DFT results

- rhombohedral Li3Y3TiS8 (R-3m): r2SCAN meta-GGA shortest Ti–S bond length 2.48 Å, shortest Li–S bond length 2.68 Å, shortest Y–S bond length 2.70 Å
- cubic PdInSb (F-43m): r2SCAN meta-GGA shortest Pd–In bond length 2.80 Å, shortest Pd–Sb bond length 2.80 Å
- Cs2MnI2Cl2 (C2/m): r²SCAN+U+rVV10 shortest Mn–Cl bond length 2.36 Å, shortest Mn–I bond length 3.12 Å, shortest Cs–Cl bond length 3.33 Å
- tetragonal Ti5GeSi2 (I4/mcm): r2SCAN meta-GGA nearest-neighbour spacing d(Si–Si) 2.41 Å, shortest Ti–Si bond length 2.56 Å, shortest Ti–Ge bond length 2.71 Å
- tetragonal La2VIr4Si3 (P-4m2): r2SCAN meta-GGA shortest Ir–Si bond length 2.44 Å, shortest V–Ir bond length 2.48 Å, shortest La–Ir bond length 3.18 Å
- mullite-type Bi2Ga2Al2O9: r2SCAN meta-GGA shortest Ga–O bond length 1.81 Å, shortest Al–O bond length 1.87 Å, shortest Bi–O bond length 2.13 Å
- monoclinic Ca3Au8Al3 (C2/m): r2SCAN meta-GGA shortest Au–Al bond length 2.48 Å, shortest Ca–Au bond length 3.03 Å
- PmAg2PuO6 (R-3): r2SCAN meta-GGA shortest Pu–O bond length 2.01 Å, shortest Ag–O bond length 2.28 Å, shortest Pm–O bond length 2.34 Å